Calculated properties

formula	space group	theory	result
Ba4ZnBi8	Pmm2	r²SCAN+rVV10	average atomic basin volume of barium from Bader analysis 28.8 Å3; average atomic basin volume of zinc from Bader analysis 18.5 Å3; average atomic basin volume of bismuth from Bader analysis 40.0 Å3
Mn2Ta9S6	P-62m	r²SCAN	average atomic basin volume of manganese from Bader analysis 14.9 Å3; average atomic basin volume of tantalum from Bader analysis 15.0 Å3; average atomic basin volume of sulfur from Bader analysis 22.1 Å3
CoVTe4	No. 31	r²SCAN+rVV10	average atomic basin volume of cobalt from Bader analysis 12.1 Å3; average atomic basin volume of vanadium from Bader analysis 11.1 Å3; average atomic basin volume of tellurium from Bader analysis 30.9 Å3
RbAg<sub>2</sub>TaS<sub>4</sub>	Ama2, No. 40	r²SCAN+rVV10	average atomic basin volume of rubidium from Bader analysis 30.7 Å3; average atomic basin volume of silver from Bader analysis 22.1 Å3; average atomic basin volume of tantalum from Bader analysis 13.8 Å3; average atomic basin volume of sulfur from Bader analysis 32.1 Å3
RhSn<sub>4</sub>	Ccce, No. 68	r²SCAN	average atomic basin volume of rhodium from Bader analysis 20.1 Å3; average atomic basin volume of tin from Bader analysis 24.0 Å3
Ca<sub>2</sub>Pd<sub>5</sub>Au<sub>4</sub>	Fmmm, No. 69	r²SCAN	average atomic basin volume of calcium from Bader analysis 14.2 Å3; average atomic basin volume of palladium from Bader analysis 20.5 Å3; average atomic basin volume of gold from Bader analysis 22.3 Å3
BeAl2Po4	I-4	r²SCAN+rVV10	average atomic basin volume of beryllium from Bader analysis 4.1 Å3; average atomic basin volume of aluminum from Bader analysis 11.0 Å3; average atomic basin volume of polonium from Bader analysis 48.5 Å3
PdAu<sub>3</sub>Zn<sub>4</sub>	Pmma, No. 51	r²SCAN	average atomic basin volume of palladium from Bader analysis 17.2 Å3; average atomic basin volume of gold from Bader analysis 19.7 Å3; average atomic basin volume of zinc from Bader analysis 11.3 Å3
SrRu4Sn6	I-42m	r²SCAN	average atomic basin volume of strontium from Bader analysis 18.6 Å3; average atomic basin volume of ruthenium from Bader analysis 19.9 Å3; average atomic basin volume of tin from Bader analysis 23.2 Å3
YbAgSn	P-6m2	r²SCAN	average atomic basin volume of ytterbium from Bader analysis 17.4 Å3; average atomic basin volume of silver from Bader analysis 24.6 Å3; average atomic basin volume of tin from Bader analysis 29.3 Å3
Hg<sub>2</sub>SeBrCl	C2/m, No. 12	r²SCAN+rVV10	average atomic basin volume of mercury from Bader analysis 25.6 Å3; average atomic basin volume of selenium from Bader analysis 29.3 Å3; average atomic basin volume of bromine from Bader analysis 37.0 Å3; average atomic basin volume of chlorine from Bader analysis 29.2 Å3
Fr<sub>2</sub>AgPS<sub>4</sub>	P-1, No. 2	r²SCAN+rVV10	average atomic basin volume of francium from Bader analysis 41.5 Å3; average atomic basin volume of silver from Bader analysis 22.1 Å3; average atomic basin volume of phosphorus from Bader analysis 10.4 Å3; average atomic basin volume of sulfur from Bader analysis 30.8 Å3
Sc<sub>4</sub>AgAu<sub>2</sub>Zn	R-3m, No. 166	r²SCAN	average atomic basin volume of scandium from Bader analysis 11.5 Å3; average atomic basin volume of silver from Bader analysis 25.0 Å3; average atomic basin volume of gold from Bader analysis 30.5 Å3; average atomic basin volume of zinc from Bader analysis 22.0 Å3
Li<sub>6</sub>Ti<sub>2</sub>O<sub>7</sub>	P-1, No. 2	r²SCAN	average atomic basin volume of lithium from Bader analysis 3.0 Å3; average atomic basin volume of titanium from Bader analysis 6.8 Å3; average atomic basin volume of oxygen from Bader analysis 15.0 Å3
Mn<sub>2</sub>Rh<sub>3</sub>Si	Cmmm, No. 65	r²SCAN	average atomic basin volume of manganese from Bader analysis 10.3 Å3; average atomic basin volume of rhodium from Bader analysis 16.7 Å3; average atomic basin volume of silicon from Bader analysis 10.5 Å3
K<sub>2</sub>AmF<sub>7</sub>	C2/c, No. 15	r²SCAN	average atomic basin volume of potassium from Bader analysis 19.0 Å3; average atomic basin volume of americium from Bader analysis 12.9 Å3; average atomic basin volume of fluorine from Bader analysis 13.9 Å3
Ag<sub>2</sub>NiScF<sub>7</sub>	Imm2, No. 44	r²SCAN+U	average atomic basin volume of silver from Bader analysis 19.9 Å3; average atomic basin volume of nickel from Bader analysis 8.6 Å3; average atomic basin volume of scandium from Bader analysis 8.1 Å3; average atomic basin volume of fluorine from Bader analysis 13.6 Å3
CaAuZn	Imm2	r²SCAN	average atomic basin volume of calcium from Bader analysis 14.1 Å3; average atomic basin volume of gold from Bader analysis 30.8 Å3; average atomic basin volume of zinc from Bader analysis 19.4 Å3
La<sub>2</sub>In<sub>3</sub>Sn	Pmm2, No. 25	r²SCAN	average atomic basin volume of lanthanum from Bader analysis 26.4 Å3; average atomic basin volume of indium from Bader analysis 30.2 Å3; average atomic basin volume of tin from Bader analysis 33.1 Å3
EuMn<sub>7</sub>O<sub>12</sub>	Im-3, No. 204	r²SCAN+U	average atomic basin volume of europium from Bader analysis 14.6 Å3; average atomic basin volume of manganese from Bader analysis 8.1 Å3; average atomic basin volume of oxygen from Bader analysis 11.3 Å3
ZrFe<sub>4</sub>Ni	F-43m, No. 216	r²SCAN	average atomic basin volume of zirconium from Bader analysis 13.3 Å3; average atomic basin volume of iron from Bader analysis 13.0 Å3; average atomic basin volume of nickel from Bader analysis 14.5 Å3
VNiP<sub>2</sub>	Pnma, No. 62	r²SCAN	average atomic basin volume of vanadium from Bader analysis 8.9 Å3; average atomic basin volume of nickel from Bader analysis 10.3 Å3; average atomic basin volume of phosphorus from Bader analysis 14.9 Å3
La5Si3O	P63/mcm	r²SCAN	average atomic basin volume of lanthanum from Bader analysis 23.5 Å3; average atomic basin volume of silicon from Bader analysis 33.8 Å3; average atomic basin volume of oxygen from Bader analysis 14.2 Å3
LaFe<sub>9</sub>Si<sub>4</sub>	I4/mcm, No. 140	r²SCAN	average atomic basin volume of lanthanum from Bader analysis 20.4 Å3; average atomic basin volume of iron from Bader analysis 12.0 Å3; average atomic basin volume of silicon from Bader analysis 15.3 Å3
BaSrTaN<sub>3</sub>	C2/c, No. 15	r²SCAN	average atomic basin volume of barium from Bader analysis 25.6 Å3; average atomic basin volume of strontium from Bader analysis 16.9 Å3; average atomic basin volume of tantalum from Bader analysis 11.4 Å3; average atomic basin volume of nitrogen from Bader analysis 17.1 Å3
Sc2Pd9Au	P4/mmm	r²SCAN	average atomic basin volume of scandium from Bader analysis 9.8 Å3; average atomic basin volume of palladium from Bader analysis 16.7 Å3; average atomic basin volume of gold from Bader analysis 17.6 Å3
BaAu3P	Cmcm	r²SCAN	average atomic basin volume of barium from Bader analysis 24.6 Å3; average atomic basin volume of gold from Bader analysis 23.0 Å3; average atomic basin volume of phosphorus from Bader analysis 18.9 Å3
Ti2CoNi	P4/mmm	r²SCAN	average atomic basin volume of titanium from Bader analysis 10.0 Å3; average atomic basin volume of cobalt from Bader analysis 16.6 Å3; average atomic basin volume of nickel from Bader analysis 16.8 Å3
La<sub>3</sub>FeBi	R3m, No. 160	r²SCAN+rVV10	average atomic basin volume of lanthanum from Bader analysis 25.8 Å3; average atomic basin volume of iron from Bader analysis 18.3 Å3; average atomic basin volume of bismuth from Bader analysis 48.1 Å3
CrFe<sub>3</sub>Rh<sub>4</sub>	P4/mmm, No. 123	r²SCAN	average atomic basin volume of chromium from Bader analysis 10.2 Å3; average atomic basin volume of iron from Bader analysis 10.4 Å3; average atomic basin volume of rhodium from Bader analysis 16.8 Å3
PbGe<sub>4</sub>O<sub>9</sub>	P321, No. 150	r²SCAN	average atomic basin volume of lead from Bader analysis 23.2 Å3; average atomic basin volume of germanium from Bader analysis 7.0 Å3; average atomic basin volume of oxygen from Bader analysis 14.2 Å3
La<sub>4</sub>PtO<sub>7</sub>	C2/m, No. 12	r²SCAN	average atomic basin volume of lanthanum from Bader analysis 18.3 Å3; average atomic basin volume of platinum from Bader analysis 19.3 Å3; average atomic basin volume of oxygen from Bader analysis 13.4 Å3